DFT results

| compound | space group | theory | remark | result |
|---|---|---|---|---|
| AgMnF₆ | #2 | r2SCAN+U | - | average on-site IFC (Ag) 187 N/m; average on-site IFC (Mn) 603 N/m; average on-site IFC (F) 144 N/m |
| KMgP₃O₉ | #188 | DFT (r2SCAN) | without LO-TO splitting | highest optical phonon frequency at Γ 1355 cm-1 |